{"compound": "α-cristobalite SiO2(101) with 4.9 single silanols per nm²", "system": "reaction O-SiCl3* + H2O + H2O → O-SiCl2(OH)* + HCl + H2O (co-reactant's ligand exchange; following O-H* + SiCl4 → O-SiCl3* + HCl; the grafted Si is bonded to one O of the surface), 1.63 nm² cell", "method": "RPBE//r2SCAN+rVV10", "remark": "not checked against measurements", "co-adsorption energy of both molecules before reaction (negative if bound) [eV]": -0.71, "reaction energy (from the separated reactants to the separated products) [eV]": -0.11, "reaction energy (from the separated reactants to the separated products, at the best site found) [eV]": -0.33, "reaction energy (from the separated reactants to the adsorbed products, before desorption) [eV]": -0.40, "desorption energy of both gaseous products [eV]": 0.29}
{"compound": "Si(110) with a monolayer of H (one on each outermost Si atom)", "system": "etch step (*Si)(*SiH)2SiF + HF(g) + NH3(g) → (*Si)(*SiH)SiF2 + *SiH2 + NH3(g) (HF breaking the Si-Si chain bond, with NH3 as the proton's relay), lateral cell size: 1.25 nm²", "method": "HSE06-D3(BJ)//r2SCAN+rVV10 with a ωB97M-V cluster correction", "remark": "not checked against measurements", "co-adsorption energy of both molecules before reaction (negative if bound) [eV]": -0.89, "reaction energy (from the separated reactants to the separated products) [eV]": -0.44, "reaction energy (from the separated reactants to the adsorbed products, before desorption) [eV]": -0.67, "desorption energy of the gaseous product [eV]": 0.24}